compound; symmetry; system; theory; result
AgSn2Sb; R-3m; Ge(Sn) defect, on 1 of 14 sublattice sites; r2SCAN+SOC; N(E) within ~0.4 eV of EF 0.421 states/eV per atom
Sc4Ir7Ge6; Im-3m; Ag(Ir) defect (6-fold site), with 7.14% silver; M06-SX; N(E) within ~0.4 eV of EF 0.255 states/eV per atom
MnAl12; Im-3; -; LDA; N(E) within ~0.4 eV of EF 0.297 states/eV per atom
titanium disilicide; P3_212; -; SOGGA; N(E) within ~0.4 eV of EF 0.415 states/eV per atom
Mg7Sc; I4/mmm; -; LDA; N(E) within ~0.4 eV of EF 0.572 states/eV per atom
Mg3Ir2RhSn3; P-62m; Vac(Ir) (q = 0) defect, 27-atom simulation cell; MS-PBEl; N(E) within ~0.4 eV of EF 0.439 states/eV per atom
Ga4N3As; Pm; Vac(Ga) (q = 0) defect (site 7 of 8), 32-atom simulation cell; r²SCAN; N(E) within ~0.4 eV of EF 0.092 states/eV per atom
full-Heusler FeCo2Ge; -; Bi(Co) defect, on 1 of 16 sublattice sites; GGA-PBEsol; "N(E) within ~0.4 eV of EF 1.042 states/eV per atom; near-EF spin polarization -62.88 %; net spin magnetisation per cell 41 μ_B; maximum local spin moment 2.790 μ_B"
CuZr2Sb3; P-4m2; Ge substituting for Sb (8-fold site), 1 in 12; GGA-PBEsol; N(E) within ~0.4 eV of EF 0.588 states/eV per atom
Mo6PtNi; P4/mmm; Mo(Pt) (q = 0) defect, 32-atom simulation cell; vdW-DF3-opt1; N(E) within ~0.4 eV of EF 0.938 states/eV per atom
CoPtSe4; -; Al(Co) defect in a sheet, on 1 of 6 sublattice sites; r²SCAN; N(E) within ~0.4 eV of EF 0.713 states/eV per atom
Zr2AgSe4; I4_1/amd; Ti(Zr) defect, on 1 of 8 sublattice sites; r²SCAN; "N(E) within ~0.4 eV of EF 0.411 states/eV per atom; near-EF spin polarization 14.89 %; net spin magnetisation per cell 1.923 μ_B; maximum local spin moment 1.136 μ_B"
FeGa; R-3m; -; GGA-PBEsol; "N(E) within ~0.4 eV of EF 0.748 states/eV per atom; near-EF spin polarization -30.54 %; maximum local spin moment 2.068 μ_B"
SrCd2Ge2; I4/mmm; -; OFR2; N(E) within ~0.4 eV of EF 0.348 states/eV per atom
Ta2Ru5Al3; P-1; Vac(Ru) (q = 0) defect (site 2 of 3), 30-atom simulation cell; r2SCAN+SOC; N(E) within ~0.4 eV of EF 0.420 states/eV per atom
Be12Au; I4/mmm; In(Au) defect, on 1 of 4 sublattice sites; r2SCAN+SOC; N(E) within ~0.4 eV of EF 0.238 states/eV per atom